L12 CuAu3, (111) face, t_film = 6.9 Å by PBE (remark: doubtful: it includes the strain energy of another functional's geometry) -> γ_surf 1.01 J m-2
TiNbO4 [Cmmm], neutral Nb vacancy, 24-atom cell, from the pure elements by LDA -> formation enthalpy 5.65 eV
InGaSe2 [Pm, No. 6] by PBE+D3(BJ) -> electron effective mass 0.09 mₑ
Sn2ZnO3 [P21/m, No. 11], nanosheet, 1L nanosheet by PBE+D3 (remark: doubtful: it includes the strain energy of another functional's geometry) -> formation energy per atom -1.07 eV atom⁻¹
PbSnSb2 [R3m, No. 160], (11-20) face, t_film = 4.1 Å by LDA -> nearest-neighbor distance averaged over all atoms 2.986 Å, film thickness t from the outermost nuclear positions 2.787 Å, shortest interatomic distance 2.787 Å
CdCl2 (cadmium chloride) [R-3m, No. 166], nanosheet, 1L nanosheet by HSE06@PBE -> ionisation energy 8.94 eV
Mg2ZnO3 [Immm, No. 71], (001) face, t_film = 18.2 Å by LDA -> ionisation energy 4.58 eV
TiMoN2 [P3m1], neutral N vacancy (site 1 of 4), 32-atom cell, from the pure elements by PBE (remark: doubtful: it includes the strain energy of another functional's geometry) -> formation enthalpy 3.29 eV
LaSi2TaO8 [I-4m2, No. 119] by PBEsol -> theoretical widest DOS gap near the Fermi level E_F 3.058 eV, theoretical gap between the highest occupied and lowest unoccupied levels 3.058 eV
Cs2Se3 [Cmc21, No. 36] by revTPSS (remark: doubtful: it includes the strain energy of another functional's geometry) -> formation energy per atom -0.90 eV atom⁻¹
Tl2As2TiS6 [P-3], (10-10) surface, 11.4 Å film by PBE -> nearest-neighbor distance averaged over all atoms 2.417 Å, film thickness t from the outermost nuclear positions 9.781 Å, shortest interatomic distance 2.185 Å
Sn4S6TeSe [Pm, No. 6] by PBE+D3(BJ) -> average volume per atom 24.3 Å3/atom
stage-1 LiC6 by r2SCAN -> D(E) averaged from about 0.4 eV below to about 0.4 eV above E_F 0.156 states/eV per atom
BiSbSe3 [Pnma, No. 62], (100) face, t_film = 17.4 Å by HSE06 -> electron affinity χ 4.27 eV
YHg [Pm-3m, No. 221], (110) face, t_film = 10.4 Å by optB88-vdW -> theoretical bandgap 0.00 eV
Mg3B2O6 [Pnnm, No. 58], Vac_Mg^{0} center (site 1 of 2), 44-site supercell by PBEsol -> average outward breathing displacement of the defect's nearest neighbours 0.130 Å, maximum atomic displacement in the host lattice 0.164 Å